Computed values

Compound & Space group & Case & Functional & Reflectance at 589 nm [%] & Optical constant n at 589 nm & Extinction coefficient k at 589 nm & Optical constant n at 193 nm & Extinction coefficient k at 193 nm \\
\hline
NbW2Al6 & C222 & - & OFR2 & 49.37 & 2.319 & 2.703 & 1.871 & 3.219 \\
Pd$_2$In$_3$ & P-3m1 & +2.4% biaxial strain in the (0001) plane & TASK & 58.89 & 3.235 & 3.680 & 1.184 & 1.871 \\